We ran r²SCAN on B2 AgMg (Pm-3m) (r2SCAN-optimized geometry) and found that its ballistic conductance per unit area across the (001) plane is 0.791 ×10¹⁵ S/m², its ballistic conductance per unit area across the (110) plane is 0.798 ×10¹⁵ S/m² and its ballistic conductance per unit area across the (111) plane is 0.849 ×10¹⁵ S/m².
We ran r²SCAN on Ir2La (Fd-3m) (r2SCAN-optimized geometry) and found that its ballistic conductance per unit area across the (001) plane is 0.255 ×10¹⁵ S/m², its ballistic conductance per unit area across the (110) plane is 0.234 ×10¹⁵ S/m² and its ballistic conductance per unit area across the (111) plane is 0.234 ×10¹⁵ S/m².
When Pd2Zn (Pnma) (after r2SCAN structural relaxation, unit cell with b < a < c) is calculated with r2SCAN + spin-orbit coupling, the ballistic conductance per unit area across the (111) plane is 0.427 ×10¹⁵ S/m².
We ran PBEsol on AlNTi3 (Pm-3m) (r2SCAN-optimized geometry) (remark: the lattice has imaginary phonons at 295 K in one or more functionals) and found that its ballistic conductance per unit area across the (001) plane is 0.348 ×10¹⁵ S/m², its ballistic conductance per unit area across the (110) plane is 0.341 ×10¹⁵ S/m² and its ballistic conductance per unit area across the (111) plane is 0.345 ×10¹⁵ S/m².
When ScNi2In (Fm-3m) is calculated with r²SCAN (remark: not checked against measurements), the ballistic conductance per unit area across the (001) plane is 0.735 ×10¹⁵ S/m², the ballistic conductance per unit area across the (110) plane is 0.820 ×10¹⁵ S/m², the ballistic conductance per unit area across the (111) plane is 0.879 ×10¹⁵ S/m² and the average Sharvin conductance per unit area over all plane orientations is 0.816 ×10¹⁵ S/m².
We ran RPBE on YPd2Si2 (I4/mmm) (remark: not checked against measurements) and found that its ballistic conductance per unit area across the (001) plane is 0.807 ×10¹⁵ S/m², its ballistic conductance per unit area across the (100) plane is 0.548 ×10¹⁵ S/m², its ballistic conductance per unit area across the (110) plane is 0.532 ×10¹⁵ S/m², its ballistic conductance per unit area across the (101) plane is 0.610 ×10¹⁵ S/m², its ballistic conductance per unit area across the (111) plane is 0.559 ×10¹⁵ S/m² and its average Sharvin conductance per unit area over all plane orientations is 0.652 ×10¹⁵ S/m².
We ran LAK on Ga2Mg (P63/mmc) (r2SCAN-optimized geometry) and found that its ballistic conductance per unit area across the (0001) plane is 0.351 ×10¹⁵ S/m², its ballistic conductance per unit area across the (10-10) plane is 0.449 ×10¹⁵ S/m², its ballistic conductance per unit area across the (11-20) plane is 0.462 ×10¹⁵ S/m² and its ballistic conductance per unit area across the (10-11) plane is 0.439 ×10¹⁵ S/m².
When As2Cu4K (R-3m) (r2SCAN-optimized geometry) is calculated with HSE06, the ballistic conductance per unit area across the (0001) plane is 0.0200 ×10¹⁵ S/m², the ballistic conductance per unit area across the (10-10) plane is 0.444 ×10¹⁵ S/m², the ballistic conductance per unit area across the (11-20) plane is 0.416 ×10¹⁵ S/m² and the ballistic conductance per unit area across the (10-11) plane is 0.440 ×10¹⁵ S/m².